{"formula": "bare TiN(100)", "case": "reaction MoF6 → MoF5* + F* (dissociative adsorption), 1.16 nm² cell", "xc": "rev-vdW-DF2//r2SCAN+rVV10", "remark": "not checked against measurements; its electronic state is in doubt; the path was followed in a higher electronic state", "product energy referenced to the separated reactants [eV]": -5.75}
{"formula": "the reaction AlH3F* → AlH3* + F* on Ru(0001)", "xc": "rev-vdW-DF2", "remark": "this method puts whole depositions too far uphill", "reaction energy E_rxn, non-interacting separate adsorbates [eV]": 1.87}
{"formula": "clean Mo(110) surface", "case": "reaction SiMe3(NMe2) → C5H14NSi* + H* (by C-H scission; SiMe3(NMe2) = (dimethylamino)trimethylsilane), simulation cell cross-section 1.12 nm²", "xc": "optB88-vdW//r2SCAN+rVV10", "remark": "not checked against measurements", "reaction energy with the products still adsorbed and the surface annealed, referenced to the separated reactants [eV]": -1.97}
{"formula": "a-SiO2 slab with 4.1 surface OH per nm²", "case": "reaction [C6H5O3P]H* + MoCl5 → [C6H5O3P]MoCl4* + HCl at a full inhibitor layer of phenylphosphonic acid (bound by PhPO3H2 + OH* → PC6H6O3* + H2O; 3.4 per nm²), simulation cell cross-section 1.45 nm²", "xc": "rev-vdW-DF2//r2SCAN+rVV10", "remark": "not checked against measurements; a chelated product may be lower; one patch of a glass that a learned potential made; the slab has a lower form", "ΔE_r for non-interacting reactants going to non-interacting products [eV]": 0.85}
{"formula": "the reaction CH2CHCHCH2O* + O* → CH2CHCHCHO* + OH* on Ir(211)", "xc": "rev-vdW-DF2", "remark": "not checked against measurements", "reaction energy E_rxn, non-interacting separate adsorbates [eV]": -0.38}
{"formula": "the reaction ring-C6* → chain-C6* on Rh(111)", "case": "chain-C6: a chain of bare carbon atoms, ring-C6: a ring of bare carbon atoms", "xc": "r2SCAN+rVV10//rev-vdW-DF2", "remark": "not checked against measurements; the slab's lower magnetic state isn't used", "reaction energy E_rxn, non-interacting separate adsorbates [eV]": -0.38}
{"formula": "porous low-k organosilicate glass (SiCOH) with two methyl groups per three Si atoms (simulated as Si27C18O45H54)", "case": "reaction Si-CH3 + H2 → Si-H + CH4 of one molecule with one Si-CH3 bond, single site chosen for a low-energy transition state: bond length 1.84 Å, Si under attack with 3 O and 1 C neighbors, departing C with 3 H and 1 Si neighbors and angles to the bond of 110°, 111° and 111°", "xc": "PBE0-D3(BJ) on r2SCAN+rVV10 geometries", "remark": "the same calculation in r2SCAN+rVV10 missed its lab check on reaction energies; the glass is a bond-switching model", "ΔE_r (free gas + empty glass → reacted glass + free gaseous byproduct, < 0 if favorable) [eV]": -0.09}
{"formula": "*CH3C(C)O → *CH3CC + *O over Cu(111)", "xc": "RPBE//rev-vdW-DF2", "remark": "not checked against measurements", "reaction energy E_rxn, non-interacting separate adsorbates [eV]": 0.43}